Calculated properties

According to hybrid DFT (HSE06), RuIn2 (I4/mcm) (on the lattice of RuSn2) has a calculated band-gap energy of 0.00 eV.